Simulation summary

PBE predicts that Hf5GaSb3 (P63/mcm, hexagonal) has a formation energy from the elements of -0.54 eV atom⁻¹.
HSE06 gives TlCu3S2 (P63/mmc, hexagonal) a formation energy from the elements of -0.32 eV atom⁻¹. In experiments on TlCu3S2 (C2/m), the formation enthalpy is -145.8 kJ/mol, or -0.2519 eV/atom (298 K, EMF).